Computed values

When dissolved Cu in Al [Fm-3m] is calculated with RPBE on r2SCAN geometries (remark: the same calculation in r2SCAN missed its lab check on differences between solutes), the activation energy for vacancy-mediated diffusion at equilibrium, referenced to the most stable site is 1.09 eV.

When Ir in solid solution in Zr [P6<sub>3</sub>/mmc, No. 194] is calculated with PBEsol on r2SCAN geometries (remark: the same calculation in r2SCAN missed its lab check on differences between solutes), the activation energy for vacancy-mediated diffusion at equilibrium, referenced to the most stable site is 2.94 eV.

We ran optB86b-vdW on r2SCAN geometries on Cd in solid solution in Ta [Im-3m, No. 229] (remark: the same calculation in r2SCAN missed its lab check on differences between solutes) and found that its activation energy for vacancy-mediated diffusion at equilibrium, referenced to the most stable site is 3.80 eV.

When dissolved Ir in Ti [P63/mmc] is calculated with optB86b-vdW on r2SCAN geometries (remark: the same calculation in r2SCAN missed its lab check on differences between solutes; this route is in doubt), the activation energy for vacancy-mediated diffusion at equilibrium, referenced to the most stable site is 2.78 eV.